At the r²SCAN level, the Pr-Co-Al compound Pr2Co6Al19 (C2/m, monoclinic) shows an optical absorption per unit volume of a small spherical particle in water between 400 and 700 nm of 11 μm²/μm³ and an optical absorption per unit volume of a small spherical particle in water between 700 and 1350 nm of 4.5 μm²/μm³.

At the r²SCAN level, the Zr-Cr-In compound Zr2CrIn (P4/mmm, tetragonal) shows an average volume per atom of 20 A^3/atom.

At the HSE level, Mg2ZnO3 (magnesium zinc oxide) (Cmc21, orthorhombic) shows a theoretical min. direct gap of 4.30 eV and a theoretical Eg (with SOC) of 4.30 eV.

At the r²SCAN level, Pb8Zn(BO3)6 (R-3, rhombohedral) shows an elastic stiffness constant C11 of 75.7 GPa, an elastic stiffness constant C12 of 31.7 GPa, an elastic stiffness constant C13 of 37.8 GPa, an elastic stiffness constant C33 of 62.3 GPa, an elastic stiffness constant C44 of 8.9 GPa and an elastic stiffness constant C14 of 5.1 GPa.

At the r2SCAN+U shifted to the HSE06 gap level, Ni(VO)2(PO4)2 (P21/c, monoclinic) shows a RI (long-wavelength limit) of 1.91, an ion-clamped dielectric constant of 3.65, a refractive index at 589 nm of 1.96, a long-wavelength refractive-index anisotropy of 0.215, a Δn(589 nm) of 0.241 and a constringence of 26.

According to r²SCAN, the Sc-Ag-Al compound ScAg2Al (Fm-3m, cubic) has a Sc 3d projected DOS at the Fermi level (states/eV per Sc atom) of 0.82, an Ag 4d projected DOS at the Fermi level (states/eV per Ag atom) of 0.058 and an Al 3p projected DOS at the Fermi level (states/eV per Al atom) of 0.33.

At the r2SCAN+rVV10 level, Ag2SbAsTe4 (P2/m, monoclinic) shows an unscreened Drude plasma frequency ħω_p of 3.19 eV, a smallest eigenvalue of the unscreened plasma frequency tensor of 3.09 eV, a lowest bulk plasmon energy of 15.86 eV, a −ε1/ε2 at 633 nm of 0.13, a solar absorptance αs (opaque) of 31 % and a visible light transmission (VLT) through a 10 nm film of 6 %.

According to r2SCAN shifted to the HSE06 gap, YAuSe2 (Ama2) has a RI (long-wavelength limit) of 3.34, an ion-clamped dielectric constant of 11.1, a refractive index at 589 nm of 3.97, a long-wavelength refractive-index anisotropy of 0.473, a Δn(589 nm) of 0.973 and an absorption threshold for vertical transitions at α = 1 μm⁻¹ of 1.70 eV.